Crystal & Symmetry & Case & Method & Remark & Result \\
\hline
Ti6InPb & P-6m2, #187 & - & PET-OMAD-S (machine-learned potential) & - & single-crystal elastic constant C11 4.60 GPa; single-crystal elastic constant C12 254.1 GPa; single-crystal elastic constant C13 74.97 GPa; single-crystal elastic constant C33 183.3 GPa; single-crystal elastic constant C44 12.26 GPa \\
InAg3Li4S4 & P-43m, #215 & - & GGA-PBE & doubtful: the cell is unstable against strain in DFT & single-crystal elastic constant C11 64.71 GPa; single-crystal elastic constant C12 34.85 GPa; single-crystal elastic constant C44 -18.67 GPa \\
TaGe & F-43m, #216 & - & SevenNet-l3i5 (machine-learned potential) & doubtful: the cell is unstable against strain in DFT & single-crystal elastic constant C11 89.62 GPa; single-crystal elastic constant C12 108.5 GPa; single-crystal elastic constant C44 -22.38 GPa \\
FeRhNi2 & Fm-3m, #225 & - & MACE-MPA-0 (machine-learned potential) & - & single-crystal elastic constant C11 156.4 GPa; single-crystal elastic constant C12 220.5 GPa; single-crystal elastic constant C44 104.2 GPa \\
Nb3Ga & Pm-3m, #221 & - & GGA-PBEsol & doubtful: the cell is unstable against strain in DFT & single-crystal elastic constant C11 122.4 GPa; single-crystal elastic constant C12 200.9 GPa; single-crystal elastic constant C44 74.80 GPa \\
SnO & R-3m, #166 & using the NiO cell parameters & PET-OMat-S (machine-learned potential) & - & single-crystal elastic constant C11 86.41 GPa; single-crystal elastic constant C12 389.5 GPa; single-crystal elastic constant C13 664.1 GPa; single-crystal elastic constant C33 -185.2 GPa; single-crystal elastic constant C44 120.8 GPa \\
Pb6ZnTe7 & R-3m, #166 & - & MACE-MPA-0 (machine-learned potential) & - & single-crystal elastic constant C11 25.68 GPa; single-crystal elastic constant C12 60.44 GPa; single-crystal elastic constant C13 30.93 GPa; single-crystal elastic constant C33 59.39 GPa; single-crystal elastic constant C44 4.69 GPa \\
AuCd & Pm-3m, #221 & using the AuZn cell parameters & SevenNet-l3i5 (machine-learned potential) & - & single-crystal elastic constant C11 216.8 GPa; single-crystal elastic constant C12 245.0 GPa; single-crystal elastic constant C44 66.49 GPa \\
Be3MnAu3Li & R3, #146 & - & PET-OMat-S (machine-learned potential) & - & single-crystal elastic constant C11 61.58 GPa; single-crystal elastic constant C12 178.3 GPa; single-crystal elastic constant C13 62.79 GPa; single-crystal elastic constant C33 208.2 GPa; single-crystal elastic constant C44 33.86 GPa; highest Γ-point phonon frequency of the simulation cell 479.4 1/cm \\
Ru4SiGe & P-6m2, #187 & - & MACE-MPA-0 (machine-learned potential) & - & single-crystal elastic constant C11 347.4 GPa; single-crystal elastic constant C12 366.9 GPa; single-crystal elastic constant C13 194.4 GPa; single-crystal elastic constant C33 359.4 GPa; single-crystal elastic constant C44 25.95 GPa \\
TiRuNiPt & P4mm, #99 & - & PET-OMat-S (machine-learned potential) & - & single-crystal elastic constant C11 198.3 GPa; single-crystal elastic constant C12 213.8 GPa; single-crystal elastic constant C13 191.9 GPa; single-crystal elastic constant C33 260.2 GPa; single-crystal elastic constant C44 89.89 GPa \\
Gd2O3 & P-3m1, #164 & using the La2O3 cell parameters & PET-OMat-S+D3(BJ) (machine-learned potential) & - & single-crystal elastic constant C11 129.6 GPa; single-crystal elastic constant C12 58.06 GPa; single-crystal elastic constant C13 40.52 GPa; single-crystal elastic constant C33 108.4 GPa; single-crystal elastic constant C44 37.75 GPa \\
Sc2NiSe4 & Fd-3m, #227 & - & PET-OMat-S (machine-learned potential) & not the ground state & single-crystal elastic constant C11 70.77 GPa; single-crystal elastic constant C12 52.11 GPa; single-crystal elastic constant C44 -14.57 GPa \\
Cd & I4/mmm & - & PET-MAD-S 1.6 (machine-learned potential) & - & single-crystal elastic constant C11 41.15 GPa; single-crystal elastic constant C12 46.33 GPa; single-crystal elastic constant C13 39.75 GPa; single-crystal elastic constant C33 144.2 GPa; single-crystal elastic constant C44 14.54 GPa \\
PbBrI & F-43m, #216 & under 4 GPa pressure & optB88-vdW & - & single-crystal elastic constant C11 77.68 GPa; single-crystal elastic constant C12 30.25 GPa; single-crystal elastic constant C44 0.07 GPa \\
YPS4 & I-4, #82 & - & GGA-PBE & doubtful: the cell is unstable against strain in DFT & single-crystal elastic constant C11 41.88 GPa; single-crystal elastic constant C12 11.19 GPa; single-crystal elastic constant C13 10.15 GPa; single-crystal elastic constant C33 17.49 GPa; single-crystal elastic constant C44 6.84 GPa \\
NbV & Pm-3m, #221 & - & MACE-MPA-0 (machine-learned potential) & - & single-crystal elastic constant C11 229.6 GPa; single-crystal elastic constant C12 110.6 GPa; single-crystal elastic constant C44 -8.57 GPa \\
PtZnGe2 & P-3m1, #164 & - & SevenNet-0 (machine-learned potential) & - & single-crystal elastic constant C11 64.56 GPa; single-crystal elastic constant C12 61.27 GPa; single-crystal elastic constant C13 34.11 GPa; single-crystal elastic constant C33 179.8 GPa; single-crystal elastic constant C44 -6.98 GPa \\
B2 TiRh & Pm-3m, #221 & - & PET-OMat-S (machine-learned potential) & doubtful: the cell is unstable against strain in DFT & single-crystal elastic constant C11 107.0 GPa; single-crystal elastic constant C12 215.7 GPa; single-crystal elastic constant C44 49.93 GPa \\
Zn2GeGa5 & P3m1 & - & PET-MAD-S 1.6 (machine-learned potential) & - & single-crystal elastic constant C11 79.52 GPa; single-crystal elastic constant C12 49.83 GPa; single-crystal elastic constant C13 44.37 GPa; single-crystal elastic constant C33 108.7 GPa; single-crystal elastic constant C44 8.55 GPa \\
YGaN2 & R-3m, #166 & - & MACE-MPA-0 (machine-learned potential) & - & single-crystal elastic constant C11 244.2 GPa; single-crystal elastic constant C12 135.4 GPa; single-crystal elastic constant C13 78.04 GPa; single-crystal elastic constant C33 275.2 GPa; single-crystal elastic constant C44 48.50 GPa \\
Mo3Sn & P63/mmc, #194 & - & SevenNet-0 (machine-learned potential) & - & single-crystal elastic constant C11 222.3 GPa; single-crystal elastic constant C12 194.9 GPa; single-crystal elastic constant C13 136.7 GPa; single-crystal elastic constant C33 226.6 GPa; single-crystal elastic constant C44 -4.28 GPa \\
TiGaP & P-62m, #189 & - & MACE-MPA-0 (machine-learned potential) & - & single-crystal elastic constant C11 116.1 GPa; single-crystal elastic constant C12 136.0 GPa; single-crystal elastic constant C13 90.45 GPa; single-crystal elastic constant C33 199.0 GPa; single-crystal elastic constant C44 24.15 GPa \\
SnZnO2 & P3m1 & - & GGA-PBEsol & doubtful: the cell is unstable against strain in DFT & single-crystal elastic constant C11 130.5 GPa; single-crystal elastic constant C12 63.88 GPa; single-crystal elastic constant C13 14.21 GPa; single-crystal elastic constant C33 44.68 GPa; single-crystal elastic constant C44 -23.46 GPa \\
Ca3Zn2CdS3Se3 & P31m & - & PET-OMAD-S (machine-learned potential) & - & single-crystal elastic constant C11 61.13 GPa; single-crystal elastic constant C12 39.52 GPa; single-crystal elastic constant C13 42.02 GPa; single-crystal elastic constant C33 59.34 GPa; single-crystal elastic constant C44 0.36 GPa \\
AgScGe2O6 & R-3 & - & SevenNet-0 (machine-learned potential) & - & single-crystal elastic constant C11 218.8 GPa; single-crystal elastic constant C12 84.43 GPa; single-crystal elastic constant C13 23.02 GPa; single-crystal elastic constant C33 68.58 GPa; single-crystal elastic constant C44 -2.34 GPa \\
NbCu & P-6m2, #187 & - & MACE-MPA-0 (machine-learned potential) & - & single-crystal elastic constant C11 150.1 GPa; single-crystal elastic constant C12 198.7 GPa; single-crystal elastic constant C13 76.66 GPa; single-crystal elastic constant C33 155.9 GPa; single-crystal elastic constant C44 20.61 GPa \\
WS3 & P4/nmm & - & GGA-PBE & doubtful: it relaxed to a cell whose proportions differ from the given one's by over 8% & single-crystal elastic constant C11 88.79 GPa; single-crystal elastic constant C12 45.55 GPa; single-crystal elastic constant C13 1.24 GPa; single-crystal elastic constant C33 3.35 GPa; single-crystal elastic constant C44 -0.82 GPa \\
IrAl2 & I4/mmm, #139 & - & GGA-PBEsol & doubtful: the cell is unstable against strain in DFT & single-crystal elastic constant C11 160.1 GPa; single-crystal elastic constant C12 256.7 GPa; single-crystal elastic constant C13 121.5 GPa; single-crystal elastic constant C33 361.6 GPa; single-crystal elastic constant C44 144.2 GPa \\
Cs2Zn3N2Te & P6/mmm, #191 & - & MACE-MPA-0 (machine-learned potential) & - & single-crystal elastic constant C11 69.28 GPa; single-crystal elastic constant C12 50.19 GPa; single-crystal elastic constant C13 5.07 GPa; single-crystal elastic constant C33 43.38 GPa; single-crystal elastic constant C44 -0.40 GPa \\
Na2InSn & F-43m & - & SevenNet-l3i5 (machine-learned potential) & - & single-crystal elastic constant C11 19.07 GPa; single-crystal elastic constant C12 22.06 GPa; single-crystal elastic constant C44 -13.15 GPa \\
KB12Si & P4/mmm & - & SevenNet-l3i5 (machine-learned potential) & - & single-crystal elastic constant C11 291.4 GPa; single-crystal elastic constant C12 55.05 GPa; single-crystal elastic constant C13 56.06 GPa; single-crystal elastic constant C33 290.2 GPa; single-crystal elastic constant C44 -56.36 GPa \\